Computed values

1. amorphous InGaZnO4 of low density (5.24 g/cm³), H atom (neighbours Zn at 1.63 Å (which has 3 O), Zn at 2.13 Å (4 O), In at 2.21 Å (4 O); nearest O at 2.75 and 3.02 Å) at an O vacancy holding two H (charge +2; as one H on metal and a hydroxyl; the missing O was bonded to 2 In and 2 Zn; nearest metals Zn at 1.9 Å, Zn at 2.0 Å, In at 2.3 Å, In at 2.7 Å and Ga at 3.5 Å): LAK on r2SCAN geometries (remark: such values missed their lab check, which had only other elements; a learned potential made the glass) C_Q (e²qQ/h) of ²H 0.057 MHz, asymmetry parameter η of the electric field gradient tensor 0.35